Computed values

Pt2Al3 (No. 164), unsupported nanowire of diameter 0.97 nm with its axis along [0001], made, longitudinal transport at 300 K, one 24-atom Al14Pt10 unit per period | PBEsol + non-self-consistent spin-orbit coupling on rescaled r²SCAN geometries (remark: not checked against measurements) | ballistic conductance: 3.98 G₀ | ballistic conductance per cross-sectional area: 0.419 ×10¹⁵ S/m² | ratio to the bulk's ballistic conductance per area: 1.38 | ratio to the bulk's conductivity (at the same constant relaxation time): 0.742